Formula, Space group, System, Theory, Remark, Result
"fluorinated monoclinic HfO2(-111), with 18.3 F per nm²", -, "ligand transfer F* + BBr3 → Br* + BFBr2, which hands Br to a top Hf atom (originally bonded to 5 F and 3 O), 1.31 nm² cell", r²SCAN+rVV10, "the starting site has a lower form; the surface is metastable, as it has a lower form", Bader charge of the reacting Hf at the TS 2.77 e; Bader charge of the reacting F at the TS -0.87 e; Bader charge of the reacting B at the TS 1.89 e; Bader charge of the reacting Br at the TS -0.48 e
isolated neutral Si–Tl atom pair, -, lowest electronic state identified, scalar-relativistic r²SCAN, -, energy of the highest occupied orbital at an internuclear distance of 0.25 Å -3.70 eV; energy of the highest occupied orbital at an internuclear distance of 0.3 Å -3.48 eV; energy of the highest occupied orbital at an internuclear distance of 0.35 Å -2.78 eV; energy of the highest occupied orbital at an internuclear distance of 0.4 Å -2.35 eV; energy of the highest occupied orbital at an internuclear distance of 0.45 Å -2.14 eV; energy of the highest occupied orbital at an internuclear distance of 0.5 Å -2.09 eV
"amorphous Si3N4 film surface with NH2 and NH site densities of 4.3 and 4.3 nm⁻², respectively", -, "reaction [C5H7O2]* + RuCpEt(CO)2 → [C5H7O2]Ru(C5H5)Et(CO)* + CO (RuCpEt(CO)2 = dicarbonyl(cyclopentadienyl)(ethyl)ruthenium) at a full inhibitor layer of acetylacetone (enol) (bound by Hacac + NH2* → C5H7O2* + NH3; 3.4 per nm²), less one molecule per cell,, 1.16 nm² periodic slab model", ωB97M-V//r²SCAN+rVV10, not checked against measurements; its edge-sharing tetrahedra may be unusually reactive; one patch of a glass that a learned potential made; the slab has a lower form, E(adsorbed products) − E(separated reactants) 0.59 eV
polar o-HfO2 co-doped on the cation sublattice with Gd (12.5%) and Nb (12.5%), -, "σ = 0, Hf24Gd4Nb4O64 SQS (one configuration), monodomain, direction 1 = longest axis, direction 3 = +P defined from the fluorite structure", DFT-r2SCAN, not checked against measurements, C44 85 GPa; C55 74 GPa; C66 117 GPa
Nb(CO)2* → Nb(CO)* + CO* on Si-terminated NbSi2(10-12), -, -, harmonic transition-state theory on r²SCAN+rVV10//rev-vdW-DF2, "the same calculation in rev-vdW-DF2 missed its lab check on barriers; the barrier may be too low, as DFT didn't follow the whole path", base-10 logarithm of the forward reaction rate constant in s⁻¹ at 200 °C 5.7; base-10 logarithm of the forward reaction rate constant in s⁻¹ at 300 °C 6.8; base-10 logarithm of the forward reaction rate constant in s⁻¹ at 400 °C 7.6
a-SiC:H with 42 at.% H (modeled as Si40C44H60), -, "reaction Si-C + H2O → Si-OH + H-C of one molecule with one Si-C bond, at one 1.92 Å bond picked for a low transition state, with the attacked Si bonded to 1 H and 3 C, and the leaving C to 4 Si at angles of 82°, 110° and 130° to the bond, in the product", r²SCAN+rVV10, the glass is a bond-switching model, interatomic distance from the attacked Si center to the leaving-group C 3.16 Å; separation between the Si under attack and the incoming molecule's O 1.67 Å; distance of the transferred hydrogen atom from the molecule's oxygen atom 1.92 Å; internuclear distance r from the migrating H to the leaving-group C 1.10 Å
CH3O/Mo(321), -, periodic surface cell of 1.11 square nanometres, rev-vdW-DF2, "the surface itself rearranges; at best metastable in rev-vdW-DF2; a forced packing, past saturation", "E_f/adsorbate (mean) at 14.4 per nm², gas references CH4, H2O and H2 0.67 eV"
Ru, "P63/mmc, no. 194", "unsupported nanowire of diameter 0.62 nm with its axis along [2-1-10], made, 6-atom repeat unit, axial transport at 300 K", RPBE on rescaled r²SCAN geometries, not checked against measurements; functionals differ widely on its moments, ballistic conductance at E − E_F = -0.2 eV 6.34 G₀; ballistic conductance at E − E_F = -0.1 eV 4.92 G₀; ballistic conductance at E − E_F = +0.1 eV 4.69 G₀; ballistic conductance at E − E_F = +0.2 eV 4.72 G₀
gas-phase dissociative ionization e⁻ + ZnEt2(thf) → ZnEt2⁺ + THF + 2 e⁻, -, thf: tetrahydrofuran, PBE0-D3(BJ)//ωB97X-D3(BJ), not checked against measurements, thermodynamic threshold energy at 0 K 8.21 eV
"SiClF(ads) on Si-terminated WSi2(112), tetragonal phase", -, -, r²SCAN+rVV10//rev-vdW-DF2, the same calculation in rev-vdW-DF2 missed its lab check, "energy of formation from HF(g), SiH4(g), HCl(g) and H2(g) -2.85 eV"
F-terminated Si0.5Ge0.5(100)-(2×1) surface with one F per dimer atom, -, "etch step (*Ge)2GeF2 + H(g) → (*Ge)GeHF2 + *Ge• (H• breaking the Ge-Ge back bond; once the site has reacted with 1 F2), in-plane supercell area: 1.22 nm2", r²SCAN+rVV10, its electronic state is in doubt; one random arrangement of the alloy, "reaction ZPE change, ΔZPE_rxn (product minus separated reactants) 0.20 eV"
a free-standing (001) film of 12 cation layers cut from polar orthorhombic (Pca21) Hf0.5Zr0.5O2, -, "polar axis c, Hf and Zr in alternate planes, with 1 × (F⁻ added on the positive face and O replaced by F on the negative face) per 26 Å² cell", r²SCAN on r²SCAN+rVV10 geometries, not checked against measurements, "surface formation energy (mean of both faces, relative to the crystal and free HF and H2O at 0 K) 1.1 J/m2; energy measured from bulk monoclinic (P21/c) and reservoirs of free HF and H2O at 0 K 202.0 meV per cation; energy of the uncleaved crystal above the bulk monoclinic phase (space group P21/c) 55.3 meV per cation; vacuum level offset ΔE_vac (positive polar face minus negative polar face) -0.48 eV"